Simulation summary

Within ωB97M-V//ωB97X-D3(BJ), the GaH + H2O dissociation channel of the isolated GaH(OH2) molecule (remark: not checked against measurements) is found to have a bond dissociation energy at 0 K of 0.26 eV. Within transition-state theory on HSE06-D3(BJ)//r²SCAN+rVV10, MoO2Cl2 adsorbed on a full inhibitor layer of (dimethylamino)trimethylsilane (bound by SiMe3(NMe2) + H* → SiC3H9* + C2H7N; 3.0 per nm²) on hydroxylated monoclinic ZrO2(-111), with 4.5 bridging OH per nm² (1.33 nm² cell, gas at 10 Pa) (remark: not checked against measurements; with estimated vibrations) is found to have a log10 θ_eq of the intact molecule at 400 °C, neglecting reactions of -10.3. Within PBE0-D3(BJ)//ωB97X-D3(BJ), gaseous TaMeCl2 (name: dichloro(methyl)tantalum) (remark: the singlet is spin-contaminated, so the true gap may differ much; a ground state's spin is unsure) is found to have a relative electronic energy of the singlet (triplet = 0) of 0.09 eV. the gas-phase dissociation CoMe2⁺ → CoMe + CH3⁺ was studied in ωB97M-V//ωB97X-D3(BJ) (remark: not checked against measurements), where its dissociation energy at 0 K equals 4.06 eV. Within rev-vdW-DF2//r²SCAN+rVV10, the reaction Hf* + 4 F* + CH3COOH(g) → Hf vacancy + HfF3(CH3COO)(g) + HF(g) at a top Hf atom (originally bonded to already come out onto the surface, 6.3 Å from its site, and has 6 F) on fluorinated m-HfO2(-111) with 18.3 F/nm² (on a reconstructed surface, cell area 1.31 nm²) (remark: r2SCAN+rVV10 missed its lab check on which materials etch; the surface has many rebuilt forms, and lower ones may exist; the surface is metastable, as it has a lower form) is found to have an energy change of the overall reaction per etched atom of 2.38 eV. Within r²SCAN + Landauer transport, the (10-12)[1-210] symmetric tilt grain boundary in AlB2-type TiB2 (remark: this method missed its lab check on pure metals' clean boundaries) is found to have a RA product of 3.41 fΩ m², an average electron reflection coefficient of 51.7 % and an area-normalized Landauer conductance of 0.1519 ×10¹⁵ S/m². An N atom (bonded to 2 C and Al; one of 2 alike) of intact adsorbed Al(NMe2)3 on amorphous Al2O3 with 7.2 OH per nm² (coverage 0.90 per nm²) was studied in r²SCAN on r²SCAN+rVV10 geometries (remark: one small patch, and a learned potential made the glass; the surface is metastable, as it has a lower form; at best metastable, as a reacted form is lower; a bond of the surface opens), where its ground-state Bader charge of N equals -1.49 e, its Bader charge on core-ionised N, counting the hole's positive charge equals -1.30 e, its increase in the adsorbate's Bader electron population with the core hole (an overestimate of the charge transfer) equals 0.09 and its initial-state N 1s CLS range over like atoms (max − min) equals 0.34 eV. The reaction N-H* + MoO2Cl2 → N-MoO2Cl* + HCl at a full inhibitor layer of 1,2-ethanedithiol (bound by ethanedithiol + NH2* → C2H5S2* + NH3; 3.4 per nm²) on non-crystalline Si3N4 with 4.3 surface NH2 and 4.3 surface NH per square nanometer (cell footprint 1.16 nm²) was studied in r²SCAN+rVV10 (remark: one patch of a glass that a learned potential made; the reference layer relaxed to a lower form; the slab has a lower form), where its length of the reacting Mo–N bond in the transition-state structure equals 2.00 angstrom, its length of the reacting N–H bond in the transition-state structure equals 1.47 angstrom, its length of the reacting Mo–Cl bond in the transition-state structure equals 3.08 angstrom and its length of the reacting H–Cl bond in the transition-state structure equals 1.46 angstrom.